First-principles data

Task: estimate the DFT (r2SCAN) result for an O atom (bonded to 1 In and 2 Ga; 3.88 Å from the defect) at an O vacancy (charge +2; the missing O was bonded to 2 In and 1 Ga; nearest metals Ga at 2.1 Å, In at 2.4 Å, In at 2.7 Å, Ga at 3.0 Å and Ga at 3.4 Å) in amorphous InGaO_x (In/Ga = 1/2) (remark: not checked against measurements; a learned potential made the glass; without the cell's charged background, about 0.2 eV higher per unit of positive charge; with the core hole its sign may differ).
Answer: initial-state O 1s core-level binding energy shift relative to the O average in the defect-free film -0.02 eV and initial-state O 1s core-level shift (CLS) from the same atom's binding energy in the pristine structure 0.07 eV

Task: estimate the HSE06 (partly with r²SCAN force constants) + T-matrix result for a manganese-for-carbon substitution in zinc blende CSi (+1 charge state with 2 unpaired electrons, Mn displaced to an interstitial-like position next to a vacancy) (remark: not checked against measurements; the defect's scattering is probably a little low; a weak resonance can come from the cell's size; leaves out scattering by the defect's spin or reorientation; from a small supercell, whose images affect the defect strongly).
Answer: resonance frequency for phonon scattering 4.4 THz

Task: estimate the r²SCAN+rVV10 result for polar orthorhombic (space group No. 29) ZrO$_{2}$ co-substituted with Gd (3.12% of cation sites) and Ga (3.12% of cation sites) plus compensating O-site vacancies (1.56% of O sites) (unstressed, disorder represented by a single Zr$_{30}$GdGaO$_{63}$ quasirandom cell).
Answer: mean static dielectric constant at fixed strain 26.7, low-frequency dielectric constant along [100], the long axis, at constant strain 21.7, ε$_{22}$(0), electronic plus ionic, at fixed strain 27.2 and static relative permittivity ε$_{r}$ along the polar c-axis at constant strain 31.3

Task: estimate the r²SCAN+rVV10 with HSE06 band edges result for Si$_{\mathrm{Sn}}$ in alpha-SnO in P4/nmm (optimal growth conditions for doping, Si at -3.29 eV and Sn at 0 eV on a chemical-potential scale where the pure elements are 0) (remark: an unsure finite-size correction; not checked against measurements).
Answer: formation energy at the VBM for charge state +2 3.27 eV, formation energy at the VBM for charge state +1 3.21 eV and defect formation energy E^f for a mid-gap Fermi level 3.34 eV

Q: What does DFT (r2SCAN) give for an H atom (neighbours Ga at 1.74 Å (which has 4 O), Ga at 1.77 Å (4 O); nearest O at 2.49 and 2.52 Å) at an O vacancy holding one H (charge +1; as H on metal; the missing O was bonded to 3 Ga; nearest metals Ga at 1.8 Å, Ga at 1.9 Å, Ga at 2.4 Å, Ga at 3.3 Å and Ga at 3.6 Å) in am-Ga$_{2}$O$_{3}$ (remark: such values missed their lab check, which had only other elements; a learned potential made the glass)?
A: The ²H C_Q is 0.076 MHz and the EFG asymmetry parameter η is 0.02.

Task: estimate the r²SCAN on r²SCAN+rVV10 geometries result for intact adsorbed Sn(NMe2)4 on Mo(110), with half a layer of O in threefold hollows (2×1) (coverage 0.89 per nm²).
Answer: work function after adsorption 3.96 eV

Q: What does DFT (LDA) give for polar o-HfO$_{2}$ with 6.25% of the cations replaced by Ti ((001) layer under equibiaxial strain of -1%, one Hf$_{30}$Ti$_{2}$O$_{64}$ special quasi-random cell, domain-wall-free polarization reversal through the tetragonal phase) (remark: the same calculation in r2SCAN+rVV10 missed its lab check; real films switch at far lower fields)?
A: The homogeneous-switching coercive field from the path's steepest slope, forward is 19.0 MV/cm and the intrinsic coercive field for backward switching, from the steepest slope of the energy path is 19.4 MV/cm.

Q: What does B2GP-PLYP-D3(BJ)//ωB97X-D3(BJ) give for the gas-phase dissociative ionization e⁻ + CoCp(PH3) → Co(PH3) + Cp⁺ + 2 e⁻ (remark: not checked against measurements; a ground state's spin is unsure)?
A: The E$_{th}$ (thermochemical, 0 K) is 12.26 eV.

Q: What does RPBE give for Zn$_{\mathrm{Si}}$ in NiSi in Pnma (remark: not checked against measurements)?
A: The formation energy above that of the most favorable Zn site, at the Ni-rich extreme where the formation energy of a native defect falls to zero is 0.00 eV, the formation energy above that of the most favorable Zn site, at the Si-rich extreme where the formation energy of a native defect falls to zero is 0.96 eV and the E$_{f}$ − E$_{f}$,min for Zn sites at mid-range chemical potentials is 0.00 eV.

Q: What does r²SCAN+rVV10 give for polar orthorhombic (space group No. 29) ZrO$_{2}$ co-substituted with Y (12.5% of cation sites) and Ce (6.25% of cation sites) plus compensating O-site vacancies (3.12% of O sites) (stress-free, one Zr$_{26}$Y$_{4}$Ce$_{2}$O$_{62}$ SQS, most favourable unconstrained ferroelectric reversal path identified in a cell of 32 f.u.) (remark: the polar phase is strongly distorted)?
A: The volume per cation at the transition state is 34.87 Å3 and the calculated band-gap energy (at the transition state) is 2.1 eV.

Task: estimate the DFT-PBEsol result for perovskite-phase CaTiO$_{3}$ ((001) film clamped to the lattice of LaNiO3, space group P21/m, pseudocubic axes a ≤ b, single domain at 0 K and fixed strain) (remark: the same calculation in r2SCAN+rVV10 missed its lab check; a very soft mode makes the permittivity uncertain normal to the film; functionals disagree over twofold along one direction; its symmetry isn't settled; r2SCAN+rVV10 overestimates undoped CaTiO3's permittivity).
Answer: mean static relative permittivity 2220, static out-of-plane permittivity 5640, a-axis static dielectric constant 481, static dielectric constant along b 550 and total (ionic + electronic) dielectric constant in the c direction 5620

Q: What does DFT (LDA) give for Zn and Mo co-doped wurtzite GaN (12.5% and 4.17% of cation sites, respectively) (unstressed, disorder represented by a single Ga$_{40}$Zn$_{6}$Mo$_{2}$N$_{48}$ quasirandom cell) (remark: the same calculation in r2SCAN+rVV10 missed its lab check; the gap is narrow, which makes responses unsure)?
A: The ε∞ (E ⊥ c) is 6.73 and the extraordinary component of the high-frequency dielectric tensor, E ∥ c is 7.12.

Task: estimate the r²SCAN+rVV10//rev-vdW-DF2 result for OSiO* on Ru(0001) (remark: the same calculation in rev-vdW-DF2 missed its lab check).
Answer: formation energy relative to H$_{2}$O(g), SiH$_{4}$(g) and H$_{2}$(g) -2.07 eV

Task: estimate the DFT (r2SCAN) result for InAs (F-43m) with Be on 6.25% of the In sites (1.1×10²¹ cm⁻³) (periodic array of neutral dopants, at the undoped r2SCAN+rVV10 lattice) (remark: the same calculation in HSE06 missed its lab check).
Answer: spin-orbit correction to the optical mass of the rigid-band host at equal hole concentration 20 %

Q: What does rev-vdW-DF2 give for the band of the C-H stretch of CH bonded to two C and Ru (5 modes per cell) at the reacting site after the step Si-H* + RuCp2 → Si-Ru(C5H5)* + CpH on 2×1-reconstructed (100) face of silicon with one hydrogen atom chemisorbed on every dimer atom (A$_{cell}$ = 1.2 nm²) (remark: the product may have lower forms)?
A: The average length of the stretching bonds is 1.089 Å.

Task: estimate the harmonic transition-state theory on rev-vdW-DF2 result for the reaction Si3H8* → SiH3SiH2* + SiH3* on Ru/Si-terminated CsCl-type RuSi(110) (remark: this method missed its lab check on barriers; an adsorbate has partly split; the barrier may be too low, as DFT didn't follow the whole path; it probably has a faster way to split).
Answer: lg(k$_{fwd}$/s⁻¹) at 200 °C 1.3, lg(k$_{fwd}$/s⁻¹) at 300 °C 3.5 and lg(k$_{fwd}$/s⁻¹) at 400 °C 5.0